{"compound": "AgSrF₄", "space_group": "I4/mcm, no. 140", "method": "HSEsol", "density of states within about 0.4 eV of the Fermi level [states/eV per atom]": 0.439}
{"compound": "TlRbCs₂Cl₄", "space_group": "I4/mmm, no. 139", "system": "+1% uniaxial strain parallel to [001]", "method": "PBEsol+D3(BJ)", "volume [Å³/atom]": 36}